DFT results

1. sodium oxide (NaO) in Cmce, orthorhombic, (110)-oriented surface, 4.3 Å film: HSE06 CBM depth below vacuum 0.99 eV
2. Sc3RuPt2 in P4/mmm, neutral Pt vacancy, 24-atom cell, from the pure elements: MS-B86bl (remark: doubtful: it includes the strain energy of another functional's geometry) E_form 2.75 eV
3. magnesium mercury zinc telluride (MgHgZn₂Te₄) in P3m1, trigonal, neutral Hg-on-Mg antisite, 32-atom cell, from the pure elements: HSE06 (remark: doubtful: it includes the strain energy of another functional's geometry) E_form 1.55 eV
4. mercury zinc sulfide (HgZn₂S₃) in P3m1, trigonal, (11-20)-oriented surface, 7.8 Å film: PBEsol surface energy γ 0.35 J/m2